Simulation summary

* Zr₂VFe₃ [#194], (101̄0) face, 4.3 Å thin film: DFT-PBEsol (remark: doubtful) work function Φ 3.55 eV
* CoNi₄Si₁₀ [#87], (101) face, 9.1 Å thin film: OFR2 work function Φ 4.89 eV
* TaNb₂VN₄ [#156], (112̄0) face, 4.3 Å thin film: optPBE-vdW work function Φ 4.08 eV
* WGeAs [#12], (010) face, 9.8 Å thin film: r²SCAN+SOC work function Φ 4.88 eV
* Ti₃Ge₂ [#127], (100) face, 6.7 Å thin film: MS0 work function Φ 3.91 eV
* ordered Zr₀.₈Ti₀.₂Zn [#123], (101) face, 12.7 Å thin film: HISS (remark: doubtful) work function Φ 3.81 eV
* YScPd2 [P4/mmm], (110) surface, 9.5 Å film: r²SCAN+rVV10 work function Φ 3.36 eV
* Pd₇InGe₂ [#139], (100) face, 8.0 Å thin film: mBEEF work function Φ 4.62 eV
* Cs2TcBr6 [Fm-3m], (110) surface, 3.7 Å film: DFT-HSE06 work function Φ 5.61 eV
* Sc₃Au₂Cu [#123], (110) face, 9.4 Å thin film: r²SCAN+rVV10+SOC work function Φ 3.76 eV
* NbPt4Pd2, (110) film, about 11 Å thick (on the ordered crystal's own axes): DFT (LDA) work function Φ 5.30 eV
* Ti₃Cu₂Al₄ [#12], (001) face, 6.8 Å thin film: DFT (LDA) work function Φ 4.44 eV
* Li2CuSn2 [I41/amd], (101) surface, 8.6 Å film: r²SCAN+SOC work function Φ 3.70 eV
* BaCaLa [P4/nmm], (100) surface, 7.8 Å film: DFT-r2SCAN work function Φ 2.58 eV
* LaScNi₂Ga₂ [#164], (101̄0) face, 14.7 Å thin film: DFT-r2SCAN (remark: doubtful: the cells may differ in a second way, such as a distortion that only some of them made, so their differences needn't come from the stated change) work function Φ 3.60 eV
* Ta₅Fe [#123], (110) face, 9.0 Å thin film: DFT-HSE06 work function Φ 4.76 eV